Within DFT-PBEsol, Li_Cu (site 2 of 2) in copper(II) tantalate (Immm, No. 71) (1 out of 4) is found to have a substitution energy of -2.47 eV.
The (010) surface of SrVO3 (P21/m) (4.0 Å film) was studied in DFT (r2SCAN), where its calculated band gap equals 1.28 eV.
The (001) face of LiGaSi2O6 clinopyroxene (C2/c, No. 15) (7.4 Å thick layer) was studied in r2SCAN+D4, where its ionization energy equals 6.52 eV.
Within hybrid DFT (HSE06), barium zinc oxysulfide (P3m1, No. 156) is found to have a lattice constant a of 4.022 Å, a lattice constant c of 6.149 Å, a density of 4.834 g/cm³, a mean distance to the nearest neighbour of 2.197 Å and a shortest distance between two atoms of 1.906 Å.
Na_Hf (site 3 of 3) in Hf5TaC4N2 (P-3m1, No. 164) (1 out of 15) was studied in HISS, where its density of states within about 0.4 eV of the Fermi level equals 0.144 states/eV per atom.
Within DFT (r2SCAN), the (001) face of YZr4N4 (I4/m, No. 87) (9.1 Å thick layer) is found to have a calculated band gap of 0.00 eV.
Within DFT-PBEsol, Mg10Zn3Ga3 (P-62m, No. 189) is found to have a density of states within about 0.4 eV of the Fermi level of 0.363 states/eV per atom.
The (110) face of Ge2C (I41/amd, No. 141) (11.0 Å thick layer) was studied in MACE-MPA-0 (machine-learned potential), where its surface energy equals 1.33 J/m².
Within DFT (r2SCAN), the (010) face of Ca3Pt2Au (Cmmm, No. 65) (14.7 Å thick layer) is found to have a density of states within about 0.2 eV of the Fermi level of 0.314 states/eV per atom.
Within DFT-PBEsol, the (001) face of Nb3CN2 (Immm, No. 71) (4.7 Å thick layer) is found to have a surface energy of 2.25 J/m².
The (010) surface of Ca2CoTeO6 (P21/c) (5.6 Å film) was studied in DFT-PBEsol (remark: doubtful), where its electron affinity equals 5.05 eV.
CaFeTeO6 (P312, No. 149) was studied in LAK, where its calculated widest gap near the Fermi level equals 1.326 eV and its calculated gap between filled and empty levels equals 0.000 eV.